DFT results

Zn2GeO4 in I-42d, tetragonal by DFT (r2SCAN) → median of the energy distribution of optical transitions 10.18 eV
Al2SeSTe in Cc, monoclinic by mBJ → median of the energy distribution of optical transitions 6.286 eV
Mg4TeS3O16 in P-43m by DFT (r2SCAN) → median of the energy distribution of optical transitions 12.72 eV
SnCdAg2TeS2Se in Cm, monoclinic by mBJ → median of the energy distribution of optical transitions 5.172 eV